Simulation summary

At the r2SCAN level, F on N's site with added H near the interface of Al2O3 on GaN(0001) (Al$_2$O$_3$/GaN interface 1, gallium-polar (0001) orientation of the GaN, 0.4 Å into the GaN) (remark: one site in one model; this method missed its lab check) shows a O-H bond length (charge state +3) of 0.974 Å, a harmonic O-H stretch wavenumber (charge state +3) of 3628 cm-1, an anharmonic O-H stretch wavenumber (charge state +3) of 3446 cm-1, a harmonic O-D stretch wavenumber (charge state +3) of 2641 cm-1 and an anharmonic O-D stretch wavenumber (charge state +3) of 2544 cm-1.
According to r2SCAN, a missing silicon atom with 2 added H near the interface of amorphous SiO$_2$ on amorphous InGaZnO$_4$ (in the amorphous SiO$_2$, 1.8 Å away from interface 1) (remark: one site in one model; this method missed its lab check) has a O-H bond length (charge state +2) of 0.995 Å, a harmonic O-H stretch wavenumber (charge state +2) of 3119 cm-1, an anharmonic O-H stretch wavenumber (charge state +2) of 2748 cm-1, a harmonic O-D stretch wavenumber (charge state +2) of 2271 cm-1 and an anharmonic O-D stretch wavenumber (charge state +2) of 2078 cm-1.
According to r2SCAN, O vacancy with added H near the amorphous HfO$_2$/amorphous InGaZnO$_4$ interface (in the amorphous InGaZnO$_4$, 6.3 Å away from interface 1) (remark: one site in one model; the passivant doesn't stay bonded at the defect; its depth differs with its charge; this method missed its lab check) has a O-H bond length (charge state +3) of 0.969 Å, a harmonic O-H stretch wavenumber (charge state +3) of 3647 cm-1, an anharmonic O-H stretch wavenumber (charge state +3) of 3433 cm-1, a harmonic O-D stretch wavenumber (charge state +3) of 2655 cm-1 and an anharmonic O-D stretch wavenumber (charge state +3) of 2542 cm-1.
According to r2SCAN, an O vacancy with added H near the interface of orthorhombic Hf$_{0.5}$Zr$_{0.5}$O$_2$(100) on amorphous Al$_2$O$_3$ (in the amorphous Al$_2$O$_3$, 0.0 Å away from interface 1) (remark: one site in one model; the passivant doesn't stay bonded at the defect; its depth differs with its charge; this method missed its lab check) has a O-H bond length (charge state +3) of 0.989 Å, a harmonic O-H stretch wavenumber (charge state +3) of 3188 cm-1, an anharmonic O-H stretch wavenumber (charge state +3) of 2833 cm-1, a harmonic O-D stretch wavenumber (charge state +3) of 2321 cm-1 and an anharmonic O-D stretch wavenumber (charge state +3) of 2136 cm-1.